Simulation summary

## Ti overlayer of adatoms on Al-terminated Al3Ti(110), A = 1.4 nm²
r²SCAN+rVV10//rev-vdW-DF2 results
remark: not checked against measurements; lies above a mixture of thinner and denser layers in rev-vdW-DF2; may include the slab's own magnetism; the program warned about an electronic state
adlayer formation energy per adsorbate at 11.4/nm², with bulk Ti as the reference state: 0.26 eV

## fragmentation of an isolated ZrCl(NH2) molecule into ZrCl⁻ and NH2 upon electron attachment
B2GP-PLYP-D3(BJ)//ωB97X-D3(BJ) results
remark: not checked against measurements; a ground state's spin is unsure; spin-contaminated
0 K thermochemical threshold energy: 3.46 eV